1. TiSi2 (space group Fddd), H migration by the interstitial mechanism, at the highest saddle for diffusion in three dimensions, H next to 2 Si and 1 Ti: DFT-r2SCAN shortest hydrogen-silicon distance 1.68 Å, shortest hydrogen-titanium distance 1.74 Å, distance from H to the nearest ideal Si lattice site 1.49 Å, H hop length 2.46 Å